Crystal & Space group & System & Theory & Result \\
\hline
MgHfVN3 & P21/m, no. 11 & double counting: fixed, bands: pbesol, kelvin: 600 & PBEsol+DMFT at 600 K with a fixed double counting, paramagnetic & DMFT gap in the paramagnetic phase 0.0 eV; mass enhancement m*/m from DFT+DMFT 1.94; DMFT Sommerfeld coefficient Cel/T per formula unit 11.4 mJ/(mol K²); largest long-lived local moment along one axis in paramagnetic DMFT 0.76 μ_B; highest DMFT-calculated instantaneous local moment along the quantization axis 1.89 μ_B \\
CaLa3Fe2Ti2P2N6 & P4mm, no. 99 & j: 0.94, double counting: fixed, bands: pbesol, kelvin: 600 & PBEsol+DMFT at 600 K with J = 0.94 eV and a fixed double counting, paramagnetic & DMFT gap in the paramagnetic phase 0.0 eV; mass enhancement m*/m from DFT+DMFT 1.73; DMFT Sommerfeld coefficient Cel/T per formula unit 22.2 mJ/(mol K²); largest long-lived local moment along one axis in paramagnetic DMFT 0.90 μ_B; highest DMFT-calculated instantaneous local moment along the quantization axis 2.04 μ_B \\
Fe2NbN2 & P-3 & double counting: fixed, bands: r2scan, kelvin: 600 & r2SCAN+DMFT at 600 K with a fixed double counting, paramagnetic & DMFT gap in the paramagnetic phase 0.0 eV; highest DMFT-calculated instantaneous local moment along the quantization axis 2.17 μ_B \\
K4Ti5(CN2)10 & C2/m & double counting: fixed, bands: r2scan, kelvin: 600 & r2SCAN+DMFT at 600 K with a fixed double counting, paramagnetic & DMFT gap in the paramagnetic phase 0.0 eV \\
V4NiGa3 & P-4m2, no. 115 & double counting: fixed, bands: pbesol, kelvin: 600 & PBEsol+DMFT at 600 K with a fixed double counting, paramagnetic & DMFT gap in the paramagnetic phase 0.0 eV; mass enhancement m*/m from DFT+DMFT 1.44; DMFT Sommerfeld coefficient Cel/T per formula unit 35.9 mJ/(mol K²); largest long-lived local moment along one axis in paramagnetic DMFT 0.39 μ_B; highest DMFT-calculated instantaneous local moment along the quantization axis 1.93 μ_B \\
CoNi4 & R-3m, no. 166 & - & r2SCAN+DMFT at 600 K with a fixed double counting, paramagnetic & DMFT gap in the paramagnetic phase 0.0 eV; highest DMFT-calculated instantaneous local moment along the quantization axis 1.58 μ_B; largest long-lived local moment along one axis in paramagnetic DMFT 0.73 μ_B \\
Nb2VSe8S & P21/m, no. 11 & double counting: fixed, bands: pbesol, kelvin: 600 & PBEsol+DMFT at 600 K with a fixed double counting, paramagnetic & DMFT gap in the paramagnetic phase 0.0 eV; mass enhancement m*/m from DFT+DMFT 1.97; DMFT Sommerfeld coefficient Cel/T per formula unit 24.3 mJ/(mol K²); largest long-lived local moment along one axis in paramagnetic DMFT 0.98 μ_B; highest DMFT-calculated instantaneous local moment along the quantization axis 1.96 μ_B \\
KBa5Ni6O18 & P-62m & double counting: following, bands: r2scan, kelvin: 600 & r2SCAN+DMFT at 600 K, paramagnetic & DMFT gap in the paramagnetic phase 0.0 eV; mass enhancement m*/m from DFT+DMFT 1.02; DMFT Sommerfeld coefficient Cel/T per formula unit 73.3 mJ/(mol K²); largest long-lived local moment along one axis in paramagnetic DMFT 0.05 μ_B; highest DMFT-calculated instantaneous local moment along the quantization axis 1.17 μ_B \\
Co2Ni & Cmcm & - & PBEsol+DMFT at 600 K with a fixed double counting, paramagnetic & DMFT gap in the paramagnetic phase 0.0 eV; mass enhancement m*/m from DFT+DMFT 2.30; DMFT Sommerfeld coefficient Cel/T per formula unit 62.5 mJ/(mol K²); highest DMFT-calculated instantaneous local moment along the quantization axis 1.64 μ_B; largest long-lived local moment along one axis in paramagnetic DMFT 0.90 μ_B \\
MgTi2V2N5 & C2/m, no. 12 & u: 6.3, j: 0.7, double counting: fixed, bands: r2scan, kelvin: 600 & r2SCAN+DMFT at 600 K with U = 6.3 eV, J = 0.7 eV and a fixed double counting, paramagnetic & DMFT gap in the paramagnetic phase 0.0 eV; largest long-lived local moment along one axis in paramagnetic DMFT 0.78 μ_B; highest DMFT-calculated instantaneous local moment along the quantization axis 1.91 μ_B \\
Co3Ni20B6 & Fm-3m & double counting: fixed, bands: r2scan, kelvin: 600 & r2SCAN+DMFT at 600 K with a fixed double counting, paramagnetic & DMFT gap in the paramagnetic phase 0.0 eV; largest long-lived local moment along one axis in paramagnetic DMFT 1.50 μ_B; highest DMFT-calculated instantaneous local moment along the quantization axis 1.82 μ_B \\
Cr4Pd & I4/m, no. 87 & double counting: fixed, bands: pbesol, kelvin: 600 & PBEsol+DMFT at 600 K with a fixed double counting, paramagnetic & DMFT gap in the paramagnetic phase 0.0 eV; mass enhancement m*/m from DFT+DMFT 1.95; DMFT Sommerfeld coefficient Cel/T per formula unit 44.1 mJ/(mol K²); largest long-lived local moment along one axis in paramagnetic DMFT 1.02 μ_B; highest DMFT-calculated instantaneous local moment along the quantization axis 2.40 μ_B \\